Compound; System; Method; Remark; Fermi level position above the GaAs VBM where the stable charge state changes between +1 and 0 [eV]
O-vacancy defect close to the Al₂O₃-on-GaAs(001) interface (GaAs termination: Ga); 1.3 Å into the amorphous Al2O3 from interface 2, the lower cation-terminated (001) face of GaAs against Al2O3, at a site bonded to 2 Al + 1 Ga; r²SCAN; "one site in one model; the same calculation in HSE06 missed its lab check"; 0.51